[Zr(C2O4)(OH)3(H2O)]⁻(aq), distorted octahedral, singlet, ligand bound by 2 carboxyl O; ligand, in any protonation state: oxalate by B3LYP-D4/C-PCM with no outer waters => highest harmonic vibrational frequency 3843 1/cm